{"compound": "Cs2NaLiSiO4", "space_group": "P1", "method": "HSE06", "calculated energy band gap [eV]": 4.75}
{"compound": "lanthanum cobalt silicide LaCoSi", "space_group": "P4/nmm", "system": "(100) facet, 4.1 Å film", "method": "vdW-DF-C09", "net magnetization [μB/atom]": 0.00}
{"compound": "lithium carbide LiC6", "space_group": "Cmmm", "system": "O_C center, 1 in 24", "method": "PBE", "cell parameter a [angstrom]": 4.290, "b lattice parameter [angstrom]": 7.515, "lattice constant c [angstrom]": 3.930, "doped-site bond distance d_avg, averaged over the 3 nearest neighbours [angstrom]": 1.594, "relative variation of the volume per atom [%]": 4.075}
{"compound": "Si2C", "space_group": "Imm2", "method": "PBE+D3", "density of states N(E) averaged over approximately EF ± 0.4 eV [states/eV per atom]": 0.132}
{"compound": "Ni-Hg-Cd-Pb compound NiHg2CdPb2", "space_group": "R-3m", "system": "(11-20) facet, 4.6 Å film", "method": "PBEsol", "density of states N(E) averaged over approximately EF ± 0.2 eV [states/eV per atom]": 0.527}
{"compound": "cadmium zinc selenide CdZnSe2", "space_group": "Pmc21", "method": "LDA", "V/N [Å3/atom]": 24.5}
{"compound": "Cd2I3Cl", "system": "freestanding sheet", "method": "r2SCAN+D3(BJ)", "ionization potential (IP) [eV]": 6.67}
{"compound": "magnesium cadmium oxide MgCd3O4", "space_group": "Pm-3m", "method": "PBEsol", "remark": "doubtful: the cell and its end members may not have kept one structure", "formation energy referenced to the Fm-3m phases of CdO and MgO [meV atom⁻¹]": 87.78}
{"compound": "zirconium ruthenium phosphide ZrRuP", "space_group": "P31m", "system": "neutral P_Ru center, 27-atom cell, from the pure elements", "method": "r2SCAN", "formation energy [eV]": 1.31}
{"compound": "BN", "space_group": "Fmm2", "system": "freestanding sheet, 5 layers", "method": "rev-vdW-DF2", "remark": "doubtful", "cleaving energy [J m-2]": 0.37}
{"compound": "SnGeCr2Te6", "system": "freestanding sheet", "method": "PBEsol", "net magnetization [μB/atom]": 0.60}
{"compound": "AuCu3-type LaPd3(111) surface", "system": "9.6 Å film", "method": "SevenNet-0 (machine-learned potential)", "surface energy per unit area [J m-2]": 0.92}
{"compound": "cobalt carbide Co2C", "space_group": "Pnnm", "system": "(100) facet, 8.6 Å film", "method": "PBEsol", "mean nearest-neighbor separation [angstrom]": 1.870, "film thickness (nucleus to nucleus) [angstrom]": 7.304, "shortest nearest-neighbor distance [angstrom]": 1.844}
{"compound": "LiOsO3", "space_group": "R-3c", "system": "(11-20) surface, 5.1 Å film", "method": "PBEsol", "surface energy per unit area [J m-2]": 1.39}
{"compound": "RuAg2", "space_group": "Fm-3m", "method": "PBE", "DOS at the Fermi level [states/eV per atom]": 0.421, "⟨vF⟩ [10⁵ m/s]": 2.646, "spin polarization P close to the Fermi level [%]": -44.82, "maximum local spin moment [Bohr magnetons]": 1.682}
{"compound": "zirconium vanadium boride ZrVB4", "space_group": "Immm", "method": "PBE", "remark": "doubtful: it includes the strain energy of another functional's geometry", "heat of formation [eV atom⁻¹]": -0.78}
{"compound": "W2Te3Se", "space_group": "P3m1", "method": "SCAN", "remark": "doubtful: it includes the strain energy of another functional's geometry", "formation energy referenced to the P63/mmc phases of WTe2 and WSe2 [meV atom⁻¹]": 21.05}
{"compound": "Na-Ag compound NaAg2", "space_group": "Fd-3m", "system": "neutral v_Na center, 24-atom cell", "method": "LAK", "density of states N(E) averaged over approximately EF ± 0.4 eV [states/eV per atom]": 0.268}
{"compound": "strontium copper oxide Sr2CuO3", "space_group": "Immm", "system": "(001) facet, 12.7 Å film", "method": "PBE", "remark": "doubtful", "density of states N(E) averaged over approximately EF ± 0.2 eV [states/eV per atom]": 0.120}
{"compound": "Ag-Ni-Sn compound Ag2Ni3Sn2", "space_group": "Cm", "system": "(010) facet, 8.0 Å film", "method": "PBEsol", "surface energy per unit area [J m-2]": 1.22}
{"compound": "Ni-Pd compound NiPd", "system": "(110) surface slab, about 8 Å thick ({100} on the underlying cubic axes), with Co for the outermost Ni", "method": "r2SCAN", "work function Φ [eV]": 4.76}
{"compound": "hexagonal GeO2(0001) surface", "system": "9.6 Å film", "method": "r2SCAN", "electron affinity χ [eV]": 4.62}
{"compound": "Ga2PSb", "space_group": "Pm", "method": "MACE-MPA-0 (machine-learned potential)", "V/N [Å3/atom]": 25.0}
{"compound": "hafnium antimonide Hf3Sb", "space_group": "P63/mmc", "system": "(0001) facet, 7.7 Å film", "method": "PBE+rVV10L", "work function Φ [eV]": 4.13}